According to r²SCAN+rVV10, N2H4 adsorbed on the β-Si3N4(0001) surface bearing 6.0 F and 6.0 NH groups per nm² (intact molecule, surface coverage 0.67 nm^-2) has a deformation energy of the surface of 0.14 eV, a deformation energy of the adsorbate of 0.01 eV, an interaction energy of the deformed adsorbate and surface of -0.72 eV, a nonlocal dispersion term of the adsorption energy of -0.20 eV, a zero-point energy change on adsorption of 0.08 eV and a highest harmonic wavenumber of the adsorbate of 3570 cm-1. According to r²SCAN+rVV10, SiMe3Cl adsorbed on Ge(100)-(2×1), with one H on each dimer atom (intact molecule, surface coverage 0.78 nm^-2) has a deformation energy of the surface of 0.02 eV, a deformation energy of the adsorbate of 0.01 eV, an interaction energy of the deformed adsorbate and surface of -0.36 eV and a nonlocal dispersion term of the adsorption energy of -0.29 eV. At the r²SCAN+rVV10 level, SiBr4 adsorbed on Ru(0001) precovered with 1 ML H in fcc hollows (intact molecule, surface coverage 0.99 nm^-2) shows a deformation energy of the surface of 0.00 eV, a deformation energy of the adsorbate of 0.00 eV, an interaction energy of the deformed adsorbate and surface of -0.53 eV, a nonlocal dispersion term of the adsorption energy of -0.43 eV, a zero-point energy change on adsorption of 0.01 eV and a highest harmonic wavenumber of the adsorbate of 491 cm-1. At the r²SCAN+rVV10 level, SiH3Cl on Si(100)-(2×1) where every dimer carries one OH on one atom and one H on the other, the OH always on the same side of the row (intact molecule, surface coverage 0.85 nm^-2) shows a deformation energy of the surface of 0.04 eV, a deformation energy of the adsorbate of 0.02 eV, an interaction energy of the deformed adsorbate and surface of -0.46 eV, a nonlocal dispersion term of the adsorption energy of -0.20 eV, a zero-point energy change on adsorption of 0.04 eV and a highest harmonic wavenumber of the adsorbate of 2276 cm-1. At the r²SCAN+rVV10 level, NF3 on NH-terminated TiN(111), with 1 ML NH in the next-layer N sites (intact molecule, surface coverage 1.08 nm^-2) (remark: an idealized termination; at best metastable, as a reacted form is lower in r2SCAN+rVV10) shows a deformation energy of the surface of 0.00 eV, a deformation energy of the adsorbate of 0.00 eV, an interaction energy of the deformed adsorbate and surface of -0.20 eV, a nonlocal dispersion term of the adsorption energy of -0.15 eV, a zero-point energy change on adsorption of 0.01 eV and a highest harmonic wavenumber of the adsorbate of 1033 cm-1. At the r²SCAN+rVV10 level, Ru(EtCp)2 adsorbed on Ir(111), with a quarter layer of O in fcc hollows (2×2) (intact molecule, surface coverage 0.98 nm^-2) (remark: partly dissociated, with a bond stretched by over 18%) shows a deformation energy of the surface of 0.15 eV, a deformation energy of the adsorbate of 1.93 eV, an interaction energy of the deformed adsorbate and surface of -3.72 eV and a nonlocal dispersion term of the adsorption energy of -1.08 eV. According to r²SCAN+rVV10, C6H5NH2 on clean Cu(111) (intact molecule, surface coverage 1.14 nm^-2) has a deformation energy of the surface of 0.06 eV, a deformation energy of the adsorbate of 0.02 eV, an interaction energy of the deformed adsorbate and surface of -1.25 eV and a nonlocal dispersion term of the adsorption energy of -0.60 eV. At the r²SCAN+rVV10 level, B2H6 on amorphous Al2O3 (7.2 F per nm²) (intact molecule, surface coverage 0.90 nm^-2) (remark: one small patch, and a learned potential made the glass; the surface is metastable, as it has a lower form) shows a deformation energy of the surface of 0.11 eV, a deformation energy of the adsorbate of 0.05 eV, an interaction energy of the deformed adsorbate and surface of -0.73 eV and a nonlocal dispersion term of the adsorption energy of -0.17 eV. According to r²SCAN+rVV10, MoO2Cl2 adsorbed on hydroxylated monoclinic HfO2(001), with 7.6 bridging OH per nm² (coverage 0.95 per nm², intact) has a deformation energy of the surface of 1.33 eV, a deformation energy of the adsorbate of 1.98 eV, an interaction energy of the deformed adsorbate and surface of -5.41 eV, a nonlocal dispersion term of the adsorption energy of -0.51 eV, a zero-point energy change on adsorption of 0.03 eV and a highest harmonic wavenumber of the adsorbate of 1006 cm-1. At the r²SCAN+rVV10 level, ZrCl4 on the fluorinated rutile SnO2(110) surface carrying 4.7 terminal and 4.7 bridging F atoms per nm² (intact molecule, surface coverage 0.78 nm^-2) (remark: partly dissociated, with a bond stretched by over 18%; a bond of the surface opens) shows a deformation energy of the surface of 2.84 eV, a deformation energy of the adsorbate of 2.03 eV, an interaction energy of the deformed adsorbate and surface of -6.30 eV, a nonlocal dispersion term of the adsorption energy of -0.48 eV, a zero-point energy change on adsorption of 0.03 eV and a highest harmonic wavenumber of the adsorbate of 406 cm-1. At the r²SCAN+rVV10 level, Hf(NEtMe)4 adsorbed on bare InP(110) (coverage 0.68 per nm², intact) shows a deformation energy of the surface of 0.48 eV, a deformation energy of the adsorbate of 1.43 eV, an interaction energy of the deformed adsorbate and surface of -4.03 eV and a nonlocal dispersion term of the adsorption energy of -1.00 eV. At the r²SCAN+rVV10 level, pyridine adsorbed on a free monolayer of MoS2, with one top S in 16 missing (intact molecule, surface coverage 0.72 nm^-2) shows a deformation energy of the surface of 0.00 eV, a deformation energy of the adsorbate of 0.00 eV, an interaction energy of the deformed adsorbate and surface of -0.47 eV and a nonlocal dispersion term of the adsorption energy of -0.32 eV.